Computed values

crystal; symmetry; method; remark; result
orthorhombic Mn2IrPt; Cmmm; DFT (r2SCAN); -; "largest local moment 3.80 μ_B; volume magnetization μ0M 0.00 T; magnitude of the spin polarization at the Fermi level 0.00 %; FM stabilisation energy against the most favourable competing order -136 meV per magnetic atom"
orthorhombic MnMoN; Pmn2_1; DFT (PBEsol); -; "largest local moment 2.11 μ_B; volume magnetization μ0M 0.00 T; magnitude of the spin polarization at the Fermi level 0.00 %; FM stabilisation energy against the most favourable competing order -18 meV per magnetic atom"
hexagonal GeTaSe4; P-6m2; r2SCAN+rVV10; the magnetic order is undecided; "largest local moment 0.40 μ_B; volume magnetization μ0M 0.00 T; magnitude of the spin polarization at the Fermi level 0.00 %; FM stabilisation energy against the most favourable competing order 0.0 meV per magnetic atom"
hexagonal Ca5CAs2; P-62m; DFT (r2SCAN); -; "largest local moment 0.20 μ_B; volume magnetization μ0M 0.01 T; magnitude of the spin polarization at the Fermi level 23 %"
monoclinic LiNi3O6; C2/m; r2SCAN+U+rVV10; the magnetic order is undecided; "largest local moment 0.93 μ_B; volume magnetization μ0M 0.00 T; FM stabilisation energy against the most favourable competing order 0.0 meV per magnetic atom"
cubic Zr2MnRu; Fm-3m; DFT (r2SCAN); -; "largest local moment 3.38 μ_B; volume magnetization μ0M 0.37 T; magnitude of the spin polarization at the Fermi level 38 %; FM stabilisation energy against the most favourable competing order 73 meV per magnetic atom"
monoclinic BiFeSiO5; C2/c; hybrid DFT (HSE06); -; "largest local moment 3.93 μ_B; volume magnetization μ0M 0.00 T; FM stabilisation energy against the most favourable competing order -98 meV per magnetic atom"
tetragonal LiFeAsO4; I-4; r2SCAN+U; the magnetic order is undecided; "largest local moment 3.37 μ_B; volume magnetization μ0M 0.50 T; FM stabilisation energy against the most favourable competing order -0.1 meV per magnetic atom"
orthorhombic BiCoMn2O6; Pbcm; r2SCAN+U+rVV10; -; "largest local moment 3.28 μ_B; volume magnetization μ0M 0.00 T; FM stabilisation energy against the most favourable competing order -52 meV per magnetic atom"
LaMg2MnGaP4; P21/c; r2SCAN+rVV10; -; "largest local moment 3.82 μ_B; volume magnetization μ0M 0.00 T; FM stabilisation energy against the most favourable competing order -146 meV per magnetic atom"
tetragonal LuYMn4; I-4m2; DFT (PBEsol); -; "largest local moment 1.81 μ_B; volume magnetization μ0M 0.00 T; magnitude of the spin polarization at the Fermi level 0.00 %; FM stabilisation energy against the most favourable competing order -39 meV per magnetic atom"
Mn5AgAs2; Pmmn; r2SCAN+rVV10; -; "largest local moment 4.00 μ_B; volume magnetization μ0M 0.09 T; magnitude of the spin polarization at the Fermi level 7 %; FM stabilisation energy against the most favourable competing order -141 meV per magnetic atom"
orthorhombic VAu5BeSb3; Pmm2; r2SCAN+rVV10; -; "largest local moment 2.09 μ_B; volume magnetization μ0M 0.00 T; magnitude of the spin polarization at the Fermi level 0.00 %; FM stabilisation energy against the most favourable competing order -173 meV per magnetic atom"
VCu2Bi; I4/mmm; r2SCAN+rVV10; -; "largest local moment 1.22 μ_B; volume magnetization μ0M 0.00 T; magnitude of the spin polarization at the Fermi level 0.00 %"
hexagonal CoPd6PtSi4; P-62m; DFT (r2SCAN); the magnetic order is undecided; "largest local moment 1.63 μ_B; magnitude of the spin polarization at the Fermi level 5 %; FM stabilisation energy against the most favourable competing order -19 meV per magnetic atom"
Al2VO5; Cmcm; r2SCAN+U; the magnetic order is undecided; "largest local moment 0.79 μ_B; volume magnetization μ0M 0.15 T; FM stabilisation energy against the most favourable competing order 0.0 meV per magnetic atom"